Calculated properties

crystal; space group; system; theory; remark; result
In₂SeS; P3m1, trigonal; two-dimensional (2D) nanosheet, 4L; r²SCAN+D3(BJ); doubtful; ionization potential 5.8 eV
SnGe₂Si₃N₈; Pm, monoclinic; neutral Sn self-interstitial, relative to the pure elements, supercell of 42 atoms; PBE+D3; doubtful: it includes the strain energy of another functional's geometry; formation energy 3.4 eV